Calculated properties

crystal  space group  system  method  calculated band gap [eV]
trigonal Mg6IrPd2  P-3m1, trigonal  (10-10) slab, t_film = 7.9 Å  DFT-PBEsol  0.0
tetragonal WPtNi2  I-4m2, tetragonal  -  vdW-DF3-opt1  0.0